DFT results

| compound | space group | system | functional | remark | result |
|---|---|---|---|---|---|
| Ba2MgS2BrCl | I4mm | - | LDA | doubtful: it includes the strain energy of another functional's geometry | formation energy per atom -2.2 eV per atom |
| HfSn3Zr4P2 | Fmmm | - | HSE06 | - | formation energy per atom 0.2 eV per atom |
| PtAlSi | F-43m | - | PET-MAD-S 1.6 (machine-learned potential) | - | v_L (polycrystal) 5.037 km/s; shear sound speed (polycrystalline) 2.320 km/s; Debye temperature derived from elastic moduli 306.4 K |
| MnPtNi4 | Cmmm | uniaxial ε_[100] = +1.5%, ε_⊥ = 0 | HSE06 | - | DOS within ~0.2 eV of E_F 0.304 states/eV per atom; spin polarization near the Fermi level -31.13 %; largest local spin magnetic moment μ_spin 4.194 μB; strain energy 1.817 meV per atom; uniaxial stress (tension positive) 2.830 GPa |
| BaMg2As2O8 | R-3 | at 4.5 GPa | r2SCAN | - | minimum optical phonon frequency ω_min at the Γ point (imaginary modes negative) 103.8 cm^-1; direction-averaged optical dielectric constant 3.092; static refractive index n(0) averaged over directions 1.758; birefringence (n_e − n_o) -0.019 |
| InScGaAl2N5 | Cm | - | r2SCAN | without LO-TO splitting | highest optical phonon frequency at Γ 743 cm^-1 |
| Rb3NaI4 | Cmmm | - | r2SCAN | - | m_e* 0.34 m_0 |
| YNi2GeAs | Fmm2 | - | PBEsol | - | lattice parameter a 5.626 Å; b-axis lattice constant 5.630 Å; length of lattice vector c 9.801 Å; crystal density 7.571 g/cm³; mean nearest-neighbor separation 2.471 Å; avg. distance from As to its 5 NNs 2.362 Å |
| Cd3HgBi4As4 | P3m1 | - | r2SCAN+SOC | - | DOS within ~0.4 eV of E_F 0.403 states/eV per atom; energy relative to the composition-weighted average of HgBiAs and CdBiAs in their P3m1 forms 1.267 meV per atom |
| V4AlMo3 | Fmmm | - | HISS | - | volume 14 Å^3/atom |
| Ti6Mo2CuNi3 | I4mm | - | EAM (force field) | doubtful: the cell and its end members may not have kept one structure | energy relative to the composition-weighted average of Ti3MoCu2 and Ti3MoNi2 in their P4/mmm forms 0.413 meV per atom |
| Pb2MgS2Se | P-3m1 | - | OFR2 | - | volume 24 Å^3/atom |